Calculations on In3GaN4 [I-42m] with HSEsol+SOC yield a calculated E_g^dir of 0.870 eV.